Simulation summary

Q: What does PET-OMAD-S (machine-learned potential) give for Ag2Al2Se3Te [C2, #5] (under biaxial strain of -3% in the (001) plane, other dimensions fixed)?
A: The E_strained − E_unstrained is 18.11 meV/atom and the mean in-plane stress σ∥ (positive = tensile) is -3.984 GPa.

Task: estimate the r2SCAN result for RbO2Cl [Cmcm, #63] (-1% (001) biaxial strain).
Answer: E_strained − E_unstrained 0.543 meV/atom and mean in-plane stress σ∥ (positive = tensile) -0.440 GPa